Calculated properties

Compound & Space group & Theory & Remark & E$_{form}$ [eV per atom] \\
\hline
orthorhombic SrRuO$_3$ & #62 & PBEsol & - & -1.88 \\
GaTlF6 & R-3 & HSE06 & doubtful: it includes the strain energy of another functional's geometry & -2.31 \\
NaBaZnSb & F-43m & PET-OMat-S+D3(BJ) (machine-learned potential) & - & -0.46 \\
tetragonal Ag$_3$ScGa$_2$Se$_6$ & #82 & PET-MAD-S 1.6 (machine-learned potential) & - & -0.73 \\
YRh4Si6 & I-42m & vdW-DF-cx & doubtful: it includes the strain energy of another functional's geometry & -0.72 \\
Ge3Cl2Br4 & P-3m1 & rev-vdW-DF2 & - & -0.85 \\
monoclinic BiAsSb$_2$S$_3$Te$_3$ & #6 & r2SCAN+D3(BJ) & - & -0.15 \\
rhombohedral La$_4$RhAg$_2$In & #166 & PET-OMAD-S (machine-learned potential) & - & -0.54 \\